First-principles data

With DFT (LDA), we obtain for a sheet of platinum(IV) sulfide (P-3m1) (1L) a mean electron effective mass of 0.36 electron masses.
Calculations on a neutral H interstitial defect in Cr2CGe MAX phase (P6_3/mmc) (supercell of 32 atoms) with DFT (LDA) yield a density of states within about 0.4 eV of the Fermi level of 0.951 states/eV per atom.
Calculations on a sheet of B2CSe (R3m) (thickness of 3 layers) with rev-vdW-DF2 (remark: doubtful: the gap is so narrow that the bands may be inverted) yield a hole mass (harmonic mean over directions) of 0.255 m_e.
Calculations on a (110) film of NbO (about 8 Å thick, with Sb for the outermost Nb) with DFT (PBEsol) yield a work function of 3.40 eV.
With DFT (PBEsol), we obtain for a Ti atom occupying a Zr lattice site in ZrNi4Zn (F-43m) (1-in-4 replacement) a density of states within about 0.4 eV of the Fermi level of 0.715 states/eV per atom.
Calculations on the (100) Co2HfSi2 surface (I4/mmm) (thickness t = 7.4 Å) with DFT (LDA) (remark: doubtful: it includes the strain energy of another functional's geometry) yield a surface energy of 3.01 J/m².
With DFT (PBEsol), we obtain for the (11-20) TaMoN2 surface (P3m1) (thickness t = 4.6 Å) a surface energy of 1.46 J/m².
Calculations on a neutral Hf monovacancy in a sheet of hafnium(IV) selenide (supercell of 36 atoms) with DFT (PBEsol) yield a work function of 5.98 eV.
Calculations on a neutral N monovacancy (site 4 of 4) in GaAl5N6 (R3) (48-atom cell, μi = μi(pure element)) with MACE-MPA-0 (machine-learned potential) yield a formation energy of 4.61 eV.
Calculations on the (11-20) AlInN2 surface (R3m) (thickness t = 4.9 Å) with CHGNet 0.3.0 (machine-learned potential) yield a surface energy of 0.95 J/m².
In the lab, Ta (Im-3m) shows a mean surface energy of 2.5 J/m² (at the melting point). With MACE-MPA-0 (machine-learned potential), we obtain for the (110) bcc tantalum metal surface (thickness t = 9.4 Å) a surface energy of 2.19 J/m².
Calculations on a sheet of PdTa2TeS2Se3 with DFT (PBE) yield a calculated band gap of 0.00 eV.